First-principles data

Crystal; Case; Functional; Remark; ²H quadrupole coupling constant C_Q [MHz]; Electric field gradient asymmetry parameter
InGaZnO4 quenched into the amorphous state at 3 K ps⁻¹; "H atom (of a hydroxyl; nearest O at 0.971 and 1.84 Å; its O has Zn at 1.94 Å (which has 5 O), In at 2.41 Å (5 O)) at interstitial H (charge -1; as a hydroxyl; nearest metals Zn at 2.3 Å, Ga at 2.3 Å, In at 2.5 Å, Ga at 2.8 Å and In at 2.8 Å)"; HSE06 on r2SCAN geometries; "such values missed their lab check, which had only other elements; a learned potential made the glass; it may ionize in a larger cell; metals trap two of the electrons, and in HSE06 such forms are almost never as stable as charge +1"; 0.279; 0.03